Crystal; Symmetry; Case; Functional; Remark; Ionization potential [eV]
Mo4Te5Se2S; -; sheet; WC; doubtful; 5.01
HgInPSe; R3m; (11-20) surface, 8.4 Å film; DFT-HSE06; -; 5.85
MgY2Te4; C2/m; (010) surface, 10.6 Å film; rSCAN; -; 5.41
Cs5H4Br; C2/m, No. 12; (110) facet, 13.0 Å thick layer; HSEsol; -; 3.58
Sr2Bi2O2S3; C2/m; (010) surface, 7.9 Å film; SCAN+rVV10; -; 4.80
H2Cd2O3; -; sheet; DFT-r2SCAN; -; 4.02
Y2Ge3N4O3; -; (100) film, slab thickness of about 8 Å, indexed in the ordered cell, N atoms nearest the surface replaced with As; DFT-r2SCAN; -; 5.69
ScAgF4; P2_1/c, No. 14; (010) facet, 12.9 Å thick layer; DFT-r2SCAN; -; 6.68
Tl2TeCl2Br4; C2/m, No. 12; (001) facet, 12.1 Å thick layer; DFT-PBEsol; -; 6.34
LuMoO4Cl; P-1; (010) surface, 11.9 Å film; DFT-PBEsol; -; 8.03
Rb2YScS4; -; (11-20) film, with a thickness of about 8 Å; MS0; -; 4.61
Pb3Sn2Se2Te3; R3m, No. 160; (11-20) facet, 8.8 Å thick layer; DFT-HSE06; -; 4.79
U3O8 (uranous-uranic oxide); Cmmm, No. 65; (100) facet, 3.5 Å thick layer; DFT-HSE06; -; 6.10
InSnTe; -; sheet; SG4; -; 4.52
PbSbO2I; Cmcm; (100) surface, 11.5 Å film; DFT-r2SCAN; -; 6.28
Ca3SnSe4; -; (110) film, ~12 Å slab cut parallel to {100} of the cubic parent structure, with Mg occupying the outermost Ca sites; DFT-HSE06; -; 4.93